formula & case & theory & remark & E$_{t}$ − E$_{v}$ (+2/+1), a-In$_{2}$O$_{3}$ [eV] \\
\hline
near-interface oxygen vacancy in the a-HfO$_{2}$/a-In$_{2}$O$_{3}$ stack with 2 Al substituted for 2 Hf next to the vacancy & 0.0 Å into the a-HfO$_{2}$ from interface 1 & TASK & one site in one model; a metastable level in HSE06; the same calculation in HSE06 missed its lab check & 0.83 \\